| compound | case | method | remark | EB(Si 2p, with defect) − EB(Si 2p, same atom without defect) [eV] | Si 2p ΔBE, initial-state part (with defect minus without, same atom) [eV] | Si 2p chemical shift due to final-state effects, relative to the same atom in the defect-free system [eV] |
|---|---|---|---|---|---|---|
| SiO2-capped Si0.75Ge0.25(110) pseudomorphically strained to silicon | Si atom (bonded to 1 F at 1.59 Å, 2 O at 1.60 to 1.62 Å and 1 Si at 2.32 Å; bonded to the added F; 1.3 Å into the amorphous SiO2 from the interface) at a Si dangling bond (backed by two O and one Si) with added F (charge 0; 1.7 Å into the amorphous SiO2 from the interface) in a stack | PBEsol ΔSCF on HSE06 geometries | atoms' shifts narrowly missed their lab check; one small model of the interface; the frozen core made Si's shifts 12% too large in test molecules | 0.77 | 0.58 | 0.19 |